Calculated properties

1. orthorhombic AgZrZn2 (Amm2, orthorhombic): BEEF-vdW formation energy -0.11 eV/atom
2. orthorhombic Hf2RuN3 (Immm, orthorhombic): DFT-PBEsol density of states within about 0.2 eV of the Fermi level 0.232 states/eV per atom, shear modulus (Hill average) 81.20 GPa, Young's modulus (Hill average) 222.8 GPa, Poisson's ratio (Hill average) 0.372, longitudinal speed of sound in a polycrystal 5.598 km/s, transverse speed of sound in a polycrystal 2.527 km/s
3. orthorhombic CaCuZn2Sn (Fmm2, orthorhombic): N12 (remark: doubtful: it relaxed to a cell whose proportions differ from the given one's by over 8%) density of states within about 0.4 eV of the Fermi level 0.403 states/eV per atom
4. rhombohedral NaPt2Se3 (R-3m, rhombohedral): r2SCANh calculated smallest direct gap 1.337 eV